DD-PBE0 on HSE06 geometries predicts that the Mg-C pair (Mg_{Al}–C_{N}) in 2H-AlN (charge +1, spin 1/2, about C1 symmetry, nucleus: Al with 3 N at 1.86 to 1.88 Å and 1 C at 1.93 Å, 1.93 Å from the atom with the most spin) (remark: this charge is never the stable one; the isotropic part lacks core polarization) has a ²⁷Al isotropic hyperfine coupling constant of -24.9 MHz and an axial part b of the aluminum-27 hyperfine interaction (A∥ = A_iso + 2b) of -0.46 MHz.
PBEsol on HSE06 geometries predicts that the Ga-C pair (Ga_{Al}–C_{Al}) in α-Al2O3 [R-3c] (charge +3, spin 1, about C1 symmetry, nucleus: Al with 6 O at 1.82 to 1.99 Å, 1.88 Å from the atom with the most spin) (remark: the isotropic part lacks core polarization) has a ²⁷Al isotropic hyperfine coupling constant of -9.91 MHz and an axial part b of the aluminum-27 hyperfine interaction (A∥ = A_iso + 2b) of 0.43 MHz.
r²SCAN on HSE06 geometries predicts that the Ca-Al pair (Ca_{Y}–Al_{Y}) in cubic Y2O3 (charge 0, spin 1/2, on the Y site with 6 O at a mean 2.28 Å and the Y site with 6 O at a mean 2.28 Å, about C1 symmetry, nucleus: Al with 4 O at 1.83 to 1.88 Å, part of the defect, 2.86 Å from the atom with the most spin) (remark: a lower, rearranged state exists; the isotropic part lacks core polarization) has a ²⁷Al isotropic hyperfine coupling constant of -7.18 MHz and an axial part b of the aluminum-27 hyperfine interaction (A∥ = A_iso + 2b) of 0.37 MHz.